DFT results

HSE06@PBE run on GeSiO4 (P21212, orthorhombic), (100) plane strained biaxially by -1.2% finished: theoretical bandgap energy = 5.59 eV
GGA-PBEsol run on TaMoS3Se (P3m1, trigonal) finished: DOS near EF (about ±0.2 eV) = 0.406 states/eV per atom
GGA-PBE run on RbLaZr2O6 (Amm2, orthorhombic), (001) plane strained biaxially by +2.4% finished: cell volume per atom = 15.1 Å^3/atom
MACE-MPA-0 (machine-learned potential) run on Ti2TaNbCo8 (R3m, rhombohedral), [11-20] axis strained uniaxially by +3% finished: energy difference ΔE with respect to the unstrained lattice = 6.905 meV/atom, applied uniaxial stress (σ > 0 for tension) = 5.841 GPa